Computed values

crystal, space group, theory, remark, density of states within about 0.2 eV of the Fermi level [states/eV per atom]
Cd3 Pt1 Se3 Te1, "P4/mmm, tetragonal", PBEsol, doubtful, 0.307